We ran r2SCAN on MgAg₆Al₅ (Cmmm) and found that its L* (CIELAB colour) is 87, its color coordinate a* is 3, its CIE 1976 b* coordinate is 1 and its CIELAB chroma C* is 4.
When ThPd6Hg (P4/mmm) is calculated with r2SCAN, the L* (CIELAB colour) is 76, the color coordinate a* is -2, the CIE 1976 b* coordinate is -5 and the CIELAB chroma C* is 6.